First-principles data

Within RPBE at r²SCAN's lattice, a defect pair of an O self-interstitial and Al substituting for Ga in InGaZnO₄ (indium gallium zinc oxide) (space group P2/m) (Ga and Zn ordered in rows, charge -2, C1 symmetry, local vibrational mode: the highest of 3 found about its light atoms) (remark: its lab check passed, but had no case like this; the structure may be metastable in r2SCAN) is found to have a ν_harm of 811 cm^-1.

The band of the bend of OH bonded to Si (the lower in wavenumber of 2 such; 2 modes per cell) at the reacting site after the step O-H* + SiMe3(OEt) → O-SiMe2(OEt)* + CH4 on amorphous SiO2 with 4.1 OH per nm² (1.5 nm² cell) was studied in r²SCAN+rVV10 (remark: such values missed their lab check in r2SCAN+rVV10; one small patch, and a learned potential made the glass; the product may have lower forms), where its intensity-weighted ⟨ν̃_harm⟩ equals 1079 cm^-1.

Within rev-vdW-DF2, the band of the rock of CH3 bonded to O (2 modes per cell) at the reacting site before the step OMe* → O* + CH3* (earlier: OMe is adsorbed alone) on bare (111)-oriented Rh (in-plane cell area of 1.0 nm²) (remark: such values missed their lab check in r2SCAN+rVV10) is found to have an intensity-weighted ⟨ν̃_harm⟩ of 1115 cm^-1.

Within rev-vdW-DF2, the band of the bend of SiH bonded to Ge and two Si (2 modes per cell) at the reacting site after the step Br* + H* → HBr(g) (at two bonded surface atoms (Ge-Br and Ge-H)) on H-terminated Si(110) (apart from the reaction site) (in-plane cell area of 1.3 nm²) (remark: the product may have lower forms) is found to have an intensity-weighted ⟨ν̃_harm⟩ of 590 cm^-1.